First-principles data

## Al5P2As2Sb in R3m
evGW@r2SCAN results
theoretical band gap: 1.29 eV

## Ag2CuPS4 in I-4
HSE06 hybrid DFT results
theoretical band gap: 2.38 eV

## scheelite-type BaMoO4, +2.4% strain along [100], no Poisson relaxation
r2SCAN meta-GGA results
theoretical band gap: 4.47 eV
measured: unstrained BaMoO4 (scheelite, I41/a): optical gap 4.5 eV (powder, ball-milled 5 h at 500 rpm, crystallite size 24 nm, UV-Vis absorption)

## Au2InGaTe4 in I-4, under 8 GPa pressure
rev-vdW-DF2 results
theoretical band gap: 0.00 eV